Computed values

Formula	Case	Method	Remark	G<sub>rel</sub> of the reactant complex (RC) at 25 °C, with the infinitely separated reactants set to zero [kJ/mol]	Gibbs energy of activation Δ‡G for TS1 measured from the isolated reactants (formation of the Ti-O bond, 25 °C) [kJ/mol]	ΔG for forming the first intermediate, with the bond unbroken and a new non-water ligand on the metal, from the separate reactants at 25 °C [kJ/mol]	Gibbs free energy of TS2 (Ti–O bond formation) relative to the separated reactants at 25 °C [kJ/mol]	G(INT2) − G(separated reactants) at 25 °C (bond intact, new non-aqua ligand on the metal) [kJ/mol]	G<sub>rel</sub> of the 3rd TS (Ti-O bond-breaking step, T = 25 °C, zero at isolated reactants) [kJ/mol]
Ti-O bond breaking by H<sub>3</sub>PO<sub>4</sub>(aq) in TiO<sub>2</sub> modeled as a Ti(OH)<sub>3</sub>-OTi(OH)<sub>3</sub> cluster	no further explicit waters, etchant at 1 mol/L, a path on which the metal first binds the new group	LC-ωPBE-D3(BJ)/SMD//B3LYP-D4	this method missed its lab check; includes the metal's uptake of water; the metal may hold too few waters; forms with a further bridge, which can be much lower, were left out	-16.3	-8.2	-38.0	-25.5	-39.5	11.8